Calculated properties

PET-MAD-S 1.6 (machine-learned potential) run on Cu2BiSbS2Cl4 (#38) finished: modulus of rigidity (Hill average) = 19.62 GPa, aggregate Young's modulus Y (VRH) = 50.50 GPa, isotropic Poisson ratio (VRH) = 0.287, longitudinal sound velocity v_l (polycrystalline) = 3.610 km/s, transverse wave speed c_T in a polycrystalline solid = 1.972 km/s, Debye temperature (elastic) = 234.2 K
Stillinger-Weber (force field) run on CdZn2HgTe4 (#82) finished: modulus of rigidity (Hill average) = 18.59 GPa, aggregate Young's modulus Y (VRH) = 49.34 GPa, C11 = 66.53 GPa, C12 = 35.90 GPa, C13 = 38.71 GPa, C33 = 68.49 GPa
PET-OMat-S (machine-learned potential) run on Ti4GaSiC2 (#187) finished: modulus of rigidity (Hill average) = 105.4 GPa, aggregate Young's modulus Y (VRH) = 254.2 GPa, C11 = 279.3 GPa, C12 = 78.76 GPa, C13 = 75.89 GPa, C33 = 275.7 GPa
PET-OMat-S (machine-learned potential) run on Ba2ZnSbBi (Cmc21) finished: modulus of rigidity (Hill average) = 14.59 GPa, aggregate Young's modulus Y (VRH) = 37.41 GPa, isotropic Poisson ratio (VRH) = 0.282, longitudinal sound velocity v_l (polycrystalline) = 2.881 km/s, transverse wave speed c_T in a polycrystalline solid = 1.587 km/s, Debye temperature (elastic) = 156.0 K
MACE-MPA-0 (machine-learned potential) run on GdZnSi (P-6m2) finished: modulus of rigidity (Hill average) = 60.74 GPa, aggregate Young's modulus Y (VRH) = 147.9 GPa, C11 = 195.2 GPa, C12 = 53.96 GPa, C13 = 48.46 GPa, C33 = 116.5 GPa
SevenNet-l3i5+D3(BJ) (machine-learned potential) run on Cd5Hg2Se2Te5 (R3m) finished: modulus of rigidity (Hill average) = 11.07 GPa, aggregate Young's modulus Y (VRH) = 30.43 GPa, C11 = 59.41 GPa, C12 = 33.31 GPa, C13 = 28.47 GPa, C33 = 62.97 GPa
SG4 run on InSbO4 (#65) finished: modulus of rigidity (Hill average) = 75.18 GPa, aggregate Young's modulus Y (VRH) = 197.1 GPa, isotropic Poisson ratio (VRH) = 0.311, longitudinal sound velocity v_l (polycrystalline) = 6.397 km/s, transverse wave speed c_T in a polycrystalline solid = 3.350 km/s
PET-MAD-S 1.6 (machine-learned potential) run on Rb2SeBr6 (Fm-3m), on the lattice of Rb2SeCl6 finished: modulus of rigidity (Hill average) = 15.13 GPa, aggregate Young's modulus Y (VRH) = 39.83 GPa, C11 = 48.34 GPa, C12 = 30.05 GPa, C44 = 21.20 GPa, isotropic Poisson ratio (VRH) = 0.316
PET-OMat-S (machine-learned potential) run on Co3Ni3Ru2 (#47) finished: modulus of rigidity (Hill average) = 95.58 GPa, aggregate Young's modulus Y (VRH) = 243.9 GPa, isotropic Poisson ratio (VRH) = 0.276, longitudinal sound velocity v_l (polycrystalline) = 5.565 km/s, transverse wave speed c_T in a polycrystalline solid = 3.096 km/s, Debye temperature (elastic) = 454.1 K
MACE-MPA-0 (machine-learned potential) run on Y2Ni3AlGe4 (#115) finished: modulus of rigidity (Hill average) = 34.09 GPa, aggregate Young's modulus Y (VRH) = 92.68 GPa, C11 = 164.0 GPa, C12 = 64.95 GPa, C13 = 89.62 GPa, C33 = 179.1 GPa
r²SCAN run on SrHOBr (#12) finished: modulus of rigidity (Hill average) = 10.71 GPa, aggregate Young's modulus Y (VRH) = 28.57 GPa, isotropic Poisson ratio (VRH) = 0.333, longitudinal sound velocity v_l (polycrystalline) = 3.409 km/s, transverse wave speed c_T in a polycrystalline solid = 1.704 km/s
vdW-DF2 run on Mg2GaBiO6 (#146) finished: modulus of rigidity (Hill average) = 68.96 GPa, aggregate Young's modulus Y (VRH) = 175.5 GPa, C11 = 239.0 GPa, C12 = 92.22 GPa, C13 = 70.72 GPa
PBEsol run on CsAgSe (#63) finished: modulus of rigidity (Hill average) = 5.87 GPa, aggregate Young's modulus Y (VRH) = 15.51 GPa, isotropic Poisson ratio (VRH) = 0.321, longitudinal sound velocity v_l (polycrystalline) = 2.210 km/s, transverse wave speed c_T in a polycrystalline solid = 1.134 km/s
MACE-MPA-0 (machine-learned potential) run on SrPd3B (Imma) finished: modulus of rigidity (Hill average) = 28.29 GPa, aggregate Young's modulus Y (VRH) = 74.66 GPa, isotropic Poisson ratio (VRH) = 0.320, longitudinal sound velocity v_l (polycrystalline) = 3.810 km/s, transverse wave speed c_T in a polycrystalline solid = 1.962 km/s, Debye temperature (elastic) = 245.7 K
PET-OMat-S (machine-learned potential) run on Zr2CoZn (#123) (remark: not the ground state) finished: modulus of rigidity (Hill average) = 12.64 GPa, aggregate Young's modulus Y (VRH) = 36.57 GPa, C11 = 159.4 GPa, C12 = 90.18 GPa, C13 = 90.99 GPa, C33 = 156.5 GPa
GFN1-xTB (tight binding) run on In3PAs2 (#6), Pm atomic arrangement with 44% mixed pairs finished: modulus of rigidity (Hill average) = 14.55 GPa, aggregate Young's modulus Y (VRH) = 40.27 GPa, isotropic Poisson ratio (VRH) = 0.383, H_V (empirical estimate) = 2.197 GPa, longitudinal sound velocity v_l (polycrystalline) = 3.819 km/s, transverse wave speed c_T in a polycrystalline solid = 1.661 km/s